When the gas-phase dissociative ionization e⁻ + AlOI → AlI + O⁺ + 2 e⁻ is calculated with r²SCAN-D4//ωB97X-D3(BJ) (remark: not checked against measurements), the reaction threshold energy from thermochemistry at 0 K is 18.34 eV.

When the gas-phase dissociative electron attachment e⁻ + ZnEt2 → ZnEt + C2H5⁻ is calculated with B2GP-PLYP-D3(BJ)//ωB97X-D3(BJ) (remark: not checked against measurements), the reaction threshold energy from thermochemistry at 0 K is 3.07 eV.